formula & space group & case & method & relative energy taking the R$\bar{3}$m atomic ordering with 67% unlike-species pairs as zero [meV per atom] \\
\hline
RuAl2B6 & R-3m & R-3m order with 58% unlike pairs & PET-OMAD-S (machine-learned potential) & 22.19 \\